{"formula": "one N2 molecule on free-standing monolayer 1H-WS2 with two S vacancies, one in each face and as close as they can be", "case": "in its physisorption well", "xc": "r2SCAN+rVV10", "remark": "the molecule can also react with the sheet", "N-N bond length in the molecule [Å]": 1.099, "maximum atomic displacement Δr_max within the membrane [Å]": 0.00, "total spin moment Ms [μB]": 0.00}